Simulation summary

non-crystalline InGaZnO$_{4}$, O atom (neighbours Ga at 2.03 Å (which has 5 O), In at 2.04 Å (4 O), In at 2.22 Å (6 O); 2.34 Å from the defect) at an O vacancy (charge +2; the missing O was bonded to 2 In and 1 Ga; nearest metals In at 2.3 Å, In at 2.5 Å, Ga at 3.0 Å, In at 3.2 Å and Ga at 3.4 Å), 1 eV broadening, energy scale calibrated to ZnO's measured peak; LAK with a full core hole on r²SCAN geometries (remark: not checked against measurements; a learned potential made the glass); O K-edge absorption cross section at the 1st of 5 peaks 0.78 Mb; O K-edge absorption cross section at the 2nd of 5 peaks 0.90 Mb; O K-edge absorption cross section at the 3rd of 5 peaks 0.55 Mb; σ$_{peak}$ (O K-edge, peak 4 of 5) 0.57 Mb; σ$_{peak}$ (O K-edge, peak 5 of 5) 0.61 Mb